Computed values

## OH/NH-covered β-Si3N4(0001), with 6.0 OH nm⁻² and 6.0 NH nm⁻², (dimethylamino)trimethylsilane adsorbed, 1.50 nm² slab cell, gas phase at 10 Pa
transition-state theory on r2SCAN+rVV10 results
remark: not checked against measurements; the slab has a lower form
log10(θ) at adsorption-desorption equilibrium for the intact molecule, 250 °C, reactions ignored: -5.0

## methylated a-SiO2 representing SiOCH, with surface densities of 2.8 nm⁻² for Si-CH3 and 1.4 nm⁻² for OH, Si2Cl6 adsorbed on a full inhibitor layer of (dimethylamino)trimethylsilane (bound by SiMe3(NMe2) + H* → SiC3H9* + C2H7N; 0.7 per nm²), 1.45 nm² slab cell, gas phase at 10 Pa
transition-state theory on HSE06-D3(BJ)//r2SCAN+rVV10 results
remark: not checked against measurements; one patch of a glass that a learned potential made; the slab may have a lower form; with estimated vibrations
log10(θ) at adsorption-desorption equilibrium for the intact molecule, 400 °C, reactions ignored: -8.8

## pristine Mo(110), MoCl5 adsorbed on a full inhibitor layer of butanethiol (bound by BuSH → C4H9S* + ½ H2; 5.9 per nm²), 1.54 nm² slab cell, gas phase at 10 Pa
transition-state theory on r2SCAN+rVV10 results
remark: not checked against measurements; each molecule is taken to wait as the bound ion; it binds more strongly between the inhibitors; the adsorbed precursor is ionized, so this holds only at about one per cell; with estimated vibrations
log10(θ) at adsorption-desorption equilibrium for the intact molecule, 400 °C, reactions ignored: -0.8

## amorphous Al2O3 surface with an OH density of 7.2 nm⁻², MoO2Cl2 adsorbed on a full inhibitor layer of chlorotrimethylsilane (bound by SiMe3Cl + H* → SiC3H9* + HCl; 2.7 per nm²), 1.11 nm² slab cell, gas phase at 10 Pa
transition-state theory on rev-vdW-DF2//r2SCAN+rVV10 results
remark: not checked against measurements; one patch of a glass that a learned potential made; the slab has a lower form; with estimated vibrations
log10(θ) at adsorption-desorption equilibrium for the intact molecule, 400 °C, reactions ignored: -10.8

## pristine Cu(111), pentakis(dimethylamido)tantalum adsorbed on a full inhibitor layer of acetic acid (bound by AcOH → C2H3O2* + ½ H2; 6.7 per nm²), 1.48 nm² slab cell, gas phase at 10 Pa
transition-state theory on rev-vdW-DF2//r2SCAN+rVV10 results
remark: not checked against measurements; with estimated vibrations
log10(θ) at adsorption-desorption equilibrium for the intact molecule, 250 °C, reactions ignored: -11.9

## pristine W(110), (cyclopentadienyl)tris(dimethylamido)hafnium adsorbed on a full inhibitor layer of CF3COOH (bound by CF3COOH → C2OF3* + O* + ½ H2; 3.4 per nm²), less one molecule per cell,, 1.48 nm² slab cell, gas phase at 10 Pa
transition-state theory on rev-vdW-DF2//r2SCAN+rVV10 results
remark: not checked against measurements; with estimated vibrations
log10(θ) at adsorption-desorption equilibrium for the intact molecule, 250 °C, reactions ignored: -7.4

## pristine Ru(0001), pentakis(dimethylamido)tantalum adsorbed on a full inhibitor layer of acetic acid (bound by AcOH → C2H3O2* + ½ H2; 7.6 per nm²), 1.57 nm² slab cell, gas phase at 10 Pa
transition-state theory on optB88-vdW//r2SCAN+rVV10 results
remark: not checked against measurements; with estimated vibrations
log10(θ) at adsorption-desorption equilibrium for the intact molecule, 250 °C, reactions ignored: -8.6

## amorphous HfO2 bearing 6.7 fluorine atoms per square nanometer, (dimethylamino)trimethylsilane adsorbed, 1.19 nm² slab cell, gas phase at 10 Pa
transition-state theory on ωB97M-V//r2SCAN+rVV10 results
remark: not checked against measurements; one patch of a glass that a learned potential made; the slab has a lower form
log10(θ) at adsorption-desorption equilibrium for the intact molecule, 250 °C, reactions ignored: -0.5

## TiN(111), with a full layer of O in the places of the next N, and H on one O in three, bis(cyclopentadienyl)ruthenium adsorbed, 0.93 nm² cell, gas at 10 Pa
transition-state theory on rev-vdW-DF2//r2SCAN+rVV10 results
remark: not checked against measurements
log10(θ) at adsorption-desorption equilibrium for the intact molecule, 250 °C, reactions ignored: -5.7